Computed values

rMS-RPBEl gives tetragonal LaRuSn$_3$ in I4mm a heat of formation of -0.54 eV per atom.
HSE06+D3 gives rhombohedral F in R$\bar{3}$m (remark: without LO-TO splitting) a highest-frequency Γ mode without LO–TO splitting of 1101 cm-1.